Computed values

According to DFT-PBEsol, tetragonal (P42/nmc) Hf0.5Zr0.5O2 with Y on 3.12% of the cation sites and F on 1.56% of the anion sites (stress-free, one quasi-random Zr16Hf15YO63F cell) (remark: the same calculation in r2SCAN+rVV10 missed its lab check) has a ΔE relative to the polar Pca2_1 phase of 49.2 meV per formula unit.